DFT results

compound, case, expt., method, result
CdI2-type MgI2, biaxially strained by -1% in the (0001) plane, "unstrained MgI2 (CdI2 type, P-3m1): a = 4.14, c = 6.9 Å; unstrained MgI2 (P-3m1): density = 4.43 g/cm³ (observed density)", PBE+D3(BJ), lattice constant a 4.080 Å; lattice constant c 6.864 Å; density 4.668 g/cm³; mean distance to the nearest neighbour 2.899 Å; shortest distance from I to its first shell of neighbours 2.899 Å; longest distance from I to its first shell of neighbours 2.899 Å
pyrite-type GeO2, -, -, MACE-MPA-0 (machine-learned potential), energy relative to the rutile structure 220.5 meV/atom